{"compound": "TiB2 (titanium diboride)", "space_group": "P6/mmm", "system": "solute Ca atoms, rich limits set by the pure elements or spontaneous vacancies, ignoring other compounds", "method": "RPBE on r²SCAN geometries", "remark": "the same calculation in r2SCAN missed its lab check; may not be converged with the cell's size; this route is in doubt", "equilibrium activation energy of diffusion by Ti vacancies, from its most stable site (Ti-rich) [eV]": 10.73, "equilibrium activation energy of diffusion by Ti vacancies, from its most stable site (B-rich) [eV]": 7.62}